First-principles data

ruthenium aluminide in Pm$\bar{3}$m, randomly distributed substitutional Al on Ru sites, 11.8 per 100 lattice sites, or 24% of the Ru sites
functional: PBEsol
smallest nearest-neighbour separation between ruthenium atoms: 2.92 Å
d$_{min}$(Ru–Al): 2.42 Å
smallest nearest-neighbour separation between aluminum atoms: 2.55 Å